First-principles data

We ran transition-state theory on rev-vdW-DF2//r²SCAN+rVV10 on the reaction [C2H5S]* + Ru(EtCp)2 → EtCp* + [C2H5S]Ru(EtCp) (Ru(EtCp)2 = bis(ethylcyclopentadienyl)ruthenium) at a full inhibitor layer of ethanethiol (bound by EtSH → C2H5S* + ½ H2; 5.0 per nm²) on bare TiN(100) (1.78 nm² cell, gas at 10 Pa) (remark: not checked against measurements; a higher saddle may lie on the way; no saddle was found; the products lie above the transition state; with estimated vibrations) and found that its log10 of the reaction probability per impingement at T = 250 °C is -35.4.

When the reaction Ru(tmm)(CO)3 → Ru(tmm)(CO)2* + CO (Ru(tmm)(CO)3 = tricarbonyl(trimethylenemethane)ruthenium) at a full inhibitor layer of aniline (bound by aniline + OH* → C6H6N* + H2O; 2.7 per nm²), less one molecule per cell, on amorphous MoO3 with 4.1 OH per nm² (a model of molybdenum's native oxide) (1.46 nm² cell, gas at 10 Pa) is calculated with transition-state theory on r²SCAN+rVV10 (remark: not checked against measurements; a structure isn't fully relaxed; from a constrained structure, not a true saddle; one patch of a glass that a learned potential made; with estimated vibrations), the log₁₀ of the net reaction rate per surface site (s⁻¹) at 150 °C, side reactions ignored is -13.0, the log₁₀ of the net reaction rate per surface site (s⁻¹) at 250 °C, side reactions ignored is -10.4 and the log₁₀ of the net reaction rate per surface site (s⁻¹) at 350 °C, side reactions ignored is -8.7.

We ran transition-state theory on r²SCAN+rVV10 on the reaction [C4H9S]* + MoCl5 → Cl* + [C4H9S]MoCl4 at a full inhibitor layer of butanethiol (bound by BuSH → C4H9S* + ½ H2; 6.1 per nm²) on clean W(110) surface (supercell area 1.48 nm², p_gas = 10 Pa) (remark: not checked against measurements; each molecule is taken to wait as the bound ion; from a constrained structure, not a true saddle; other bonds change too; the adsorbed precursor is ionized, so this holds only at about one per cell; the separated products may be too high; the top may be a constrained point on the way into the layer; with estimated vibrations) and found that its log₁₀ of the net reaction rate per surface site (s⁻¹) at 250 °C, side reactions ignored is -14.2, its log₁₀ of the net reaction rate per surface site (s⁻¹) at 400 °C, side reactions ignored is -10.1 and its log₁₀ of the net reaction rate per surface site (s⁻¹) at 550 °C, side reactions ignored is -8.5.

When the reaction Hf(MeCp)2Me2 → C14H19Hf* + H* (by C-H scission; Hf(MeCp)2Me2 = dimethylbis(methylcyclopentadienyl)hafnium) at a full inhibitor layer of (dimethylamino)trimethylsilane (bound by SiMe3(NMe2) → SiC5H14N* + ½ H2; 1.9 per nm²) on bare Ru(0001) (1.57 nm² cell, gas at 10 Pa) is calculated with transition-state theory on rev-vdW-DF2//r²SCAN+rVV10 (remark: not checked against measurements; assumes that the H is carried off; the inhibitors move aside, over an unknown barrier; with estimated vibrations), the log₁₀ of the net reaction rate per surface site (s⁻¹) at 150 °C, side reactions ignored is -10.8, the log₁₀ of the net reaction rate per surface site (s⁻¹) at 250 °C, side reactions ignored is -9.4 and the log₁₀ of the net reaction rate per surface site (s⁻¹) at 350 °C, side reactions ignored is -8.4.